According to LAK on r2SCAN geometries, an O atom (bonded to 3 In; to 4 In without the defect; 3.94 Å from the defect) at interstitial H (charge +1; as a hydroxyl; nearest metals Ga at 2.5 Å, In at 2.7 Å, Zn at 2.8 Å, Ga at 3.1 Å and In at 3.1 Å) in amorphous oxide with a metal composition of In:Ga:Zn = 3:2:1 (remark: such values missed their lab check; a learned potential made the glass; includes a lasting rearrangement of the glass) has a ¹⁷O NMR quadrupolar coupling parameter C_Q of 3.90 MHz.
At the HISS level, Mg substituting for B in boron nitride (F4̄3m, #216) (total magnetization (μB): 1 for q = 0, 0 for q = -1) (remark: from an extrapolated curve; such barriers missed their lab check, and real ones can be far lower) shows a classical hole-capture energy barrier from the crossing of the configuration-coordinate curves, initial charge -1 of 0.05 eV and a hole capture barrier from Marcus theory (initial charge state -1) of 0.02 eV.